DFT results

| crystal | symmetry | method | calculated smallest valence-to-conduction band gap at the same k-point [eV] |
|---|---|---|---|
| trigonal Al6PAs5 | P3m1, no. 156 | PBE | 1.651 |